Task: estimate the PBEsol (partly with r2SCAN force constants) + T-matrix result for an Ag-for-Si substitution in 3C-SiC (space group F-43m, cubic) (charge-neutral, N↑ − N↓ = 3) (remark: not checked against measurements; leaves out scattering by the defect's spin or reorientation; from a small supercell, whose images affect the defect strongly).
Answer: minimum resonant phonon-scattering frequency, sharp or broad, from the phase shifts δ(ω) 3.7 THz